Computed values

* bare (-111) surface of monoclinic HfO<sub>2</sub>, surface O atom (bonded to 2 Hf, and to Si of the adsorbate; level with the adsorbate-free surface's top heavy atom) beside intact adsorbed SiCl4, coverage 0.76 per nm²: r2SCAN+rVV10 (remark: at best metastable, as a reacted form is lower) shortest bond length O-Hf 2.12 Å, longest bond length O-Hf 2.17 Å, bond length O-Si (to the adsorbate) 1.68 Å